{"compound": "cubic intermetallic BaAuGa", "space_group": "#198", "method": "r²SCAN", "bulk resistivity at room temperature [micro-ohm cm]": 59.0}
{"compound": "orthorhombic zirconium zinc germanide ZrZn2Ge2", "space_group": "#63", "method": "r²SCAN", "bulk resistivity at room temperature [micro-ohm cm]": 35.0}